Simulation summary

Q: What does r2SCAN on r2SCAN+rVV10 geometries give for a surface Ru atom (bonded to H and 9 Ru, and to 2 C of the adsorbate; 0.2 Å above the adsorbate-free surface's top heavy atom) beside the adsorbed product of the step Et* → CH2=CH2* + H* (earlier: Et is adsorbed alone) on uncovered (0001) face of ruthenium (θ = 0.99 nm⁻²) (remark: the product may have lower forms)?
A: The ground-state QTAIM charge of Ru is 0.19 e and the Bader charge on Ru in the core-hole state, including the charge of the hole is -0.12 e.

Task: estimate the r2SCAN on r2SCAN+rVV10 geometries result for a surface Ru atom (bonded to 6 Al and 4 Ru, and to N of the adsorbate; 0.3 Å above the adsorbate-free surface's top heavy atom; one of 2 alike) beside intact adsorbed Ti(NMe2)4 on pristine RuAl(110) (θ = 1.00 nm⁻²).
Answer: ground-state QTAIM charge of Ru -1.50 e and Bader charge on Ru in the core-hole state, including the charge of the hole -1.37 e